Computed values

NiCu3In2 [P-3m1]; mBEEF; formation energy per atom: -0.02 eV per atom